PBEsol on HSE06 geometries run on baddeleyite-type HfO2, substitutional Cu on the Hf site, charge -2, spin 1/2, about C1 symmetry, nucleus: O with 1 Cu at 1.96 Å and 3 Hf at 2.12 to 2.23 Å, 1.96 Å from the atom with the most spin finished: isotropic hyperfine interaction with the oxygen-17 nucleus = -32.6 MHz, anisotropic part b of the ¹⁷O hyperfine interaction (A∥ = a_iso + 2b) = -11.2 MHz, C_Q(¹⁷O) = -1.78 MHz, spin density integrated over the atom's Voronoi cell = 0.066 electrons
HSE run on α-quartz SiO2 (P3221), vacancy of O next to interstitial H, charge 0, spin 1/2, about C1 symmetry, nucleus: O with 2 Si at 1.61 Å, 3.85 Å from the atom with the most spin (remark: this charge is never the stable one) finished: isotropic hyperfine interaction with the oxygen-17 nucleus = -2.07 MHz, anisotropic part b of the ¹⁷O hyperfine interaction (A∥ = a_iso + 2b) = -0.77 MHz, C_Q(¹⁷O) = -5.33 MHz, asymmetry parameter η = 0.24, spin density integrated over the atom's Voronoi cell = 0.007 electrons, p-orbital spin population in the atom's PAW sphere = 0.002 electrons